Task: estimate the GGA-PBEsol result for a single sulfur atom on the (110) face of rhodium.
Answer: d<sub>min</sub>(adatom–Rh) at the saddle point of the lowest-energy hopping path 2.20 Å, z<sub>TS</sub> − z<sub>top</sub>(clean) for the lowest-barrier hop 0.87 Å, atoms-in-molecules (AIM) charge at the saddle point of the minimum-barrier hop -0.29 e and Hirshfeld spin moment (absolute value) of the diffusing adatom at the top of the lowest hopping barrier 0.00 μB